Computed values

PdTa₂S₅Se, 2D form, uniaxial Δa/a0 = +1%, with a the shortest lattice vector by PW91 => DOS within ~0.2 eV of EF 0.160 states/eV per atom